Computed values

Task: estimate the rev-vdW-DF2 result for AlSiS3 (P-31m).
Answer: electron effective mass 0.25 m_e

Q: What does DFT-HSE06 give for P substituting for Te (site 1 of 5) in Cd5ZnSeTe5 (Cm) (1 in 15)?
A: The theoretical widest gap near the Fermi level is 1.296 eV and the theoretical gap between filled and empty levels is 0.000 eV.

Q: What does HISS+SOC give for a free-standing 2D crystal of Ga₄Se₃S (C2/m) (1 monolayer) (remark: doubtful)?
A: The electron affinity is 3.4 eV.

Task: estimate the r2SCAN+rVV10 result for Sc₃Hf₃MnTeSe (P-6) (remark: doubtful).
Answer: orbital moment of the most magnetic element -0.037 μB and energy of mixing from Sc3Hf3MnTe2 and Sc3Hf3MnSe2 in the P-62m structure -8.339 meV/atom

Q: What does vdW-DF-C09 give for the (001) surface of Fe4Pt3Pd2 (C2/m) (15.3 Å film)?
A: The work function is 4.9 eV.

Q: What does r2SCAN+D3(BJ) give for neutral tellurium on the tin site (site 2 of 2) in SnPtS₃Te (Cm) (calculated in a cell of 24 atoms)?
A: The mean outward shift of the defect site's first shell of neighbours is 0.077 Å and the largest shift of a host atom is 0.078 Å.

Q: What does DFT-PBEsol give for the (110) surface plane of NbV₄Mn₅ (P4/mmm) (6.1 Å slab) (remark: doubtful)?
A: The density of states within about 0.2 eV of the Fermi level is 1.014 states/eV per atom, the spin polarisation near the Fermi level is -25.17 % and the largest spin moment on one atom is 1.606 μB.

Q: What does HSEsol give for a substitutional tantalum impurity at the hafnium site in HfTiTe₄ (P2/m) (1 in every 4 substituted)?
A: The density of states within about 0.4 eV of the Fermi level is 0.345 states/eV per atom.